Calculated properties

| Crystal | System | Method | Remark | Result |
|---|---|---|---|---|
| MgAl₂O₄ (amorphous) | reaction Al-O + H2O → Al-OH + H-O of one molecule with one Al-O bond, breaking one 1.83 Å bond, chosen for its low saddle-point energy, between an attacked Al with 4 O ligands and a leaving O linking 3 Al at 112° and 131° to the bond | rev-vdW-DF2 on r2SCAN+rVV10 geometries | the same calculation in r2SCAN+rVV10 missed its lab check on reaction energies; a learned potential made the glass; other bonds change too; the search is unsure in glasses with a metal; includes a lasting rearrangement of the glass | ΔEr with respect to the isolated gas molecule and the empty glass host (exothermic if < 0) -0.43 eV |
| (2×1)-reconstructed Si(100) carrying one H on every dimer atom | etch step (*O)(*Si)(*SiH)SiH + F2(g) → (*O)(*Si)SiHF + *SiHF (F2 breaking the Si-Si dimer bond; O inserted in one of its back bonds), 1.18 nm² supercell | rev-vdW-DF2//r2SCAN+rVV10 | not checked against measurements | E(product) − E(separated reactants) -7.94 eV; ΔE (separated reactants → product, best site) -8.03 eV |
| β-Si₃N₄(0001) slab carrying 6.0 OH and 6.0 NH surface groups per nm² | reaction O-H* + Hf(NMe2)4 → O-Hf(NMe2)3* + HNMe2 (Hf(NMe2)4 = tetrakis(dimethylamido)hafnium), surface cell area 1.50 nm² | HSE06-D3(BJ)//r2SCAN+rVV10 | not checked against measurements; the slab has a lower form | ΔE_rxn (separated reactants → adsorbed products) -1.92 eV; reaction energy to the fully separated products, referenced to the separated reactants -1.73 eV; energy required to desorb the gaseous product 0.19 eV |
| bare Mo(110) | etch step Cl2(g) → 2 Cl (each on 3 Mo) (Cl2 breaking its Cl-Cl bond), 1.12 nm² cell | r2SCAN+rVV10 | not checked against measurements | E(product) − E(separated reactants) -6.58 eV |